Simulation summary

Within vdW-DF-cx, Ba2YCu3O7 [Pmmm] is found to have a spin moment of Cu of 0.00 μB.